{"compound": "PtUO4", "space_group": "#12", "method": "r²SCAN+D4", "volume [Å³/atom]": 14.8}
{"compound": "KBeSb", "space_group": "#187", "method": "r2SCAN meta-GGA", "net moment [μB/atom]": 0.00}
{"compound": "CaHgO2", "space_group": "#166", "method": "r²SCAN+rVV10", "volume [Å³/atom]": 16.9}
{"compound": "HgICl", "space_group": "#26", "method": "r²SCAN+D4", "energy of formation [eV/atom]": -0.55}
{"compound": "CsGaO2", "space_group": "C2/c", "method": "r2SCAN meta-GGA", "net moment [μB/atom]": 0.00}
{"compound": "In4TeSe5", "space_group": "#1", "method": "r²SCAN+rVV10", "volume [Å³/atom]": 30.3}
{"compound": "Ba2Cd2SbAs2", "space_group": "C2/m", "method": "r²SCAN+rVV10", "net moment [μB/atom]": 0.00}
{"compound": "Na3Ir4Sb4", "space_group": "I-43m", "method": "phonons alone in PBEsol, at 300 K", "mean free path of electrons at 300 K [nm]": 5.8}
{"compound": "sodium metathioantimonite (NaSbS2)", "space_group": "#166", "method": "DFT (PBEsol)", "remark": "without LO-TO splitting", "top optical phonon [cm-1]": 253}
{"compound": "MoBeB", "space_group": "#109", "method": "PBEsol, Reuss's bound at 300 K", "Reuss bulk modulus at 300 K by PBEsol [GPa]": 252}
{"compound": "YNi4As2", "space_group": "P42/mnm", "method": "r²SCAN+rVV10", "volume [Å³/atom]": 13.7}
{"compound": "NaCu3Pb5", "space_group": "#191", "method": "r2SCAN meta-GGA", "volume [Å³/atom]": 25.0}
{"compound": "AgBrF4", "space_group": "#12", "method": "r²SCAN+rVV10", "volume [Å³/atom]": 15.3}
{"compound": "Sn2MoS2", "space_group": "P-6m2", "method": "r²SCAN+rVV10", "net moment [μB/atom]": 0.00}
{"compound": "Hf2SnB2", "space_group": "#194", "method": "r2SCAN meta-GGA", "density [g/cm³]": 11.34, "energy above competing phases [meV/atom]": 9, "cohesive energy [eV/atom]": 6.47, "states at Fermi level [per eV per atom]": 0.19}
{"compound": "SrNi9P5", "space_group": "P63/mmc", "method": "r2SCAN meta-GGA", "highest vibration at Γ, without the longitudinal shift [cm⁻¹]": 495, "lowest optical vibration [cm⁻¹]": 77, "frequency of Sr in step with its own copies [cm⁻¹]": 100}